DFT results

1. layered hexagonal AlN with Si donors on 18.8% of the cation sublattice and compensating metal-site vacancies on 6.25% of it, flat layers imposed, fully relaxed, single Al36Si9N48 SQS: r²SCAN+rVV10 (remark: not checked against measurements) energy referenced to the wurtzite polymorph 230.8 meV per formula unit
2. Si(001)-(2×1) with SB steps having rebonded edges and H passivation away from the reaction site, reaction SiF4(g) → SiF3* + F* (dissociative adsorption) at two neighbouring rebonded atoms at a step's foot (bare Si and bare Si), periodic surface cell, 4.73 nm²: RPBE//r²SCAN+rVV10 (remark: r2SCAN+rVV10 missed its lab check on barriers) energy barrier measured from the adsorbed state 0.12 eV, apparent barrier referenced to separated reactants 0.46 eV, reverse barrier 2.24 eV, effective energy barrier (largest climb from any state to any later state on the path) 0.46 eV